Simulation summary

At the DFT-HSE06 level, β-gallium oxide (C2/m) shows a high-frequency dielectric constant ε<sub>∞</sub> of 3.59, an optical refractive index of 1.89, a linear birefringence of 0.036, an electronic zero-frequency reflectivity R(0) of 0.095 and a clamped-ion polarisability of 5.81 Å³ per formula unit. As measured, it has an electronic permittivity of 3.61 and a refractive index of 1.92 (at 589 nm).